compound  space group  theory  result
tetragonal Sc2RuAuC (scandium ruthenium gold carbide)  P4/mmm  r2SCAN  ωp 4.04 eV; vF,rms 4.18 ×10⁵ m/s; bulk resistivity × electron mean free path 14.0 ×10⁻¹⁶ Ω m²; lowest free-carrier plasma energy 3.58 eV; Drude plasma energy (maximum over directions) 4.84 eV; ρ × λ (best axis) 9.91 ×10⁻¹⁶ Ω m²
Lu2Ge2O7  C2/m  r2SCAN + SOC  spin-orbit-induced spin splitting in the valence band 0.00 meV; valence-band spin-splitting constant 0.00 eV Å; spin-orbit-induced spin splitting in the conduction band 0.00 meV; conduction-band spin-splitting coefficient α 0.00 eV Å